r2SCAN+rVV10 run on orthorhombic BaCuF4 (Cmc21) finished: calculated band gap E_g = 1.2 eV
r2SCAN+U run on triclinic CoFe4AlO8 (P-1) finished: calculated band gap E_g = 0.9 eV
HSE06 run on GeAs4Te7 (P-3m1) finished: calculated band gap E_g = 0.3 eV
PBE0 run on trigonal Rb2NaInF6 (P-3m1) finished: calculated band gap E_g = 8.0 eV